Computed values

[r²SCAN+rVV10] clean W(110), MoCl5 adsorbed on a full inhibitor layer of hexafluoroacetylacetone (enol) (bound by Hhfac → C5HO2F6* + ½ H2; 2.0 per nm²), 1.48 nm² surface unit cell: shortest distance from the molecule's Cl to the surface's W = 2.50 Å, shortest distance from the molecule's Mo to the surface's W = 2.63 Å, precursor Mo height above the top non-hydrogen atom of the undisturbed layer = -2.1 Å, Q_Bader(adsorbate) = -1.57 e